Simulation summary

We ran DFT (PBE) on W2MoGeSi5 (I4mm) and found that its density of states within about 0.2 eV of the Fermi level is 0.099 states/eV per atom. When CoAgAl2 (P4/mmm) is calculated with DFT (PBEsol), the density of states within about 0.2 eV of the Fermi level is 0.345 states/eV per atom, the mean Fermi velocity is 6.186 10⁵ m/s, the spin polarisation near the Fermi level is 3.71 %, the shear modulus (Hill average) is 62.10 GPa, the Young's modulus (Hill average) is 162.0 GPa and the elastic constant C11 is 237.5 GPa. We ran TPSS on monoclinic AlW$_2$Mo$_3$ (Pm) ((100) plane strained biaxially by +1%) and found that its density of states within about 0.2 eV of the Fermi level is 0.562 states/eV per atom. We ran r²SCAN+rVV10 on monoclinic TaMoSe$_4$ (P2/m) and found that its density of states within about 0.2 eV of the Fermi level is 0.513 states/eV per atom. When orthorhombic TiMo$_2$Si$_6$ (C222) ([010], [001] shear strain component = +4.5%) is calculated with DFT (PBE), the density of states within about 0.2 eV of the Fermi level is 0.392 states/eV per atom. When AlB2-type hafnium diboride (P6/mmm) (uniaxial [0001] strain of +0.8%) is calculated with LDA (VWN), the density of states within about 0.2 eV of the Fermi level is 0.101 states/eV per atom. We ran DFT (r2SCAN) on InGaBi2 (P-4m2) (remark: doubtful) and found that its density of states within about 0.2 eV of the Fermi level is 0.063 states/eV per atom. We ran PW91 on tetragonal RhCuAl$_4$ (I422) (remark: doubtful) and found that its density of states within about 0.2 eV of the Fermi level is 0.365 states/eV per atom. We ran r²SCAN+rVV10 on Nb3V3Fe2 (R3m) and found that its density of states within about 0.2 eV of the Fermi level is 0.794 states/eV per atom. When cubic TaTi$_3$ (Fm$\bar{3}$m) is calculated with DFT (PBEsol), the density of states within about 0.2 eV of the Fermi level is 2.117 states/eV per atom, the mean Fermi velocity is 2.638 10⁵ m/s and the largest spin moment on one atom is 0.000 μB. When monoclinic TiPt$_2$CoSi$_4$ (Pm) is calculated with LAK, the density of states within about 0.2 eV of the Fermi level is 0.269 states/eV per atom. We ran PW91 on omega-tantalum metal (P6/mmm) and found that its density of states within about 0.2 eV of the Fermi level is 1.054 states/eV per atom and its mean Fermi velocity is 4.455 10⁵ m/s.